Compound	Symmetry	System	experiment	Functional	Remark	Result
Hf2As2S	P-3m1	-	-	r2SCAN	-	orientationally averaged effective hole mass (harmonic average) 0.311 m₀
ordered Si0.5Ge2.5N4	Pm	(001) biaxial strain, ε = +1.5%	-	PBEsol+D3(BJ)	-	orientationally averaged effective hole mass (harmonic average) 1.295 m₀
InSbSeTe2	Cm	-	-	r2SCAN	-	orientationally averaged effective hole mass (harmonic average) 0.428 m₀
Zr3Si3N8	R3	-	-	PBEsol	-	orientationally averaged effective hole mass (harmonic average) 1.495 m₀
SnS	Cmce	-	SnS (orthorhombic, Pnma): hole mass = 0.95 m_e (density-of-states)	r2SCAN+rVV10	-	orientationally averaged effective hole mass (harmonic average) 0.227 m₀
Hf2Zr2SnO10	R-3m	-	-	PBEsol	-	orientationally averaged effective hole mass (harmonic average) 0.857 m₀
orthorhombic ZnSiN2	-	uniaxial strain ∥ [010]: +3%, transverse dimensions constant	-	PBE	-	orientationally averaged effective hole mass (harmonic average) 1.121 m₀; total energy per atom referenced to zero strain 9.346 meV atom⁻¹; uniaxial stress (tension positive) 9.375 GPa
Li4OS	P-43m	-	-	PBE	-	orientationally averaged effective hole mass (harmonic average) 1.756 m₀
Be2RbBO3F2	R32	uniaxial [0001] strain of -1%	-	PBEsol	-	orientationally averaged effective hole mass (harmonic average) 2.543 m₀; total energy per atom referenced to zero strain 0.159 meV atom⁻¹; uniaxial stress (tension positive) -0.321 GPa
NbCu3S4	P-43m	keeping the Cu3VS4 lattice	-	PBEsol	-	orientationally averaged effective hole mass (harmonic average) 0.703 m₀
ordered Cd0.25Zn0.75S0.75Se0.25	P3m1	-	-	PBEsol	-	orientationally averaged effective hole mass (harmonic average) 0.347 m₀; GH 26.47 GPa; VRH-averaged elastic modulus E 70.48 GPa; stiffness matrix element C11 104.5 GPa; stiffness matrix element C12 52.59 GPa
ZnPb2O3	P4mm	-	-	rev-vdW-DF2	-	orientationally averaged effective hole mass (harmonic average) 0.805 m₀
Na2SiO3	Cmc2_1	+2% equibiaxial strain in (010), other strain components zero	-	r2SCAN+D4	doubtful	orientationally averaged effective hole mass (harmonic average) 3.375 m₀
Zr2LaKO6	P4/mmm	-	-	r2SCAN	doubtful	orientationally averaged effective hole mass (harmonic average) 1.607 m₀
ordered Hf0.75Zr0.25O2	Amm2	uniaxial strain ∥ [010]: -2.4%, transverse dimensions constant	-	PBEsol	doubtful	orientationally averaged effective hole mass (harmonic average) 1.159 m₀
ScBiO2Te	I4mm	-	-	PBE	-	orientationally averaged effective hole mass (harmonic average) 0.305 m₀
moissanite-6H (SiC)	-	+1.5% equibiaxial strain in (0001), other strain components zero	SiC (6H, P63mc): hole mass = 1 m_e (p-type, Hall measurements)	PBE	-	orientationally averaged effective hole mass (harmonic average) 0.520 m₀; total energy per atom referenced to zero strain 8.286 meV atom⁻¹; ⟨σ∥⟩ (tension positive) 8.245 GPa
Sr3Zr2SnO9	P4/mmm	on the lattice of Sr3Ti2SnO9	-	r2SCAN	-	orientationally averaged effective hole mass (harmonic average) 1.224 m₀
Zn2CdMg3Se6	P3m1	-	-	PBE	-	orientationally averaged effective hole mass (harmonic average) 0.452 m₀; GH 18.17 GPa; VRH-averaged elastic modulus E 48.40 GPa; stiffness matrix element C11 76.81 GPa; stiffness matrix element C12 35.18 GPa
spinel CdGa2O4	Fd-3m	-	-	PBEsol	-	orientationally averaged effective hole mass (harmonic average) 1.474 m₀
La2MgO4	I4/mmm	-	-	LAK	-	orientationally averaged effective hole mass (harmonic average) 1.812 m₀
Sr2OSe	R-3m	keeping the Sr2OTe lattice	-	r2SCAN	-	orientationally averaged effective hole mass (harmonic average) 0.611 m₀
Sb2S3	-	atomically thin sheet	-	PBE+D3(BJ)	-	orientationally averaged effective hole mass (harmonic average) 2.221 m₀
MgO	-	(001) biaxial strain, ε = +0.8%	-	LDA	-	orientationally averaged effective hole mass (harmonic average) 0.844 m₀; total energy per atom referenced to zero strain 1.268 meV atom⁻¹; ⟨σ∥⟩ (tension positive) 2.755 GPa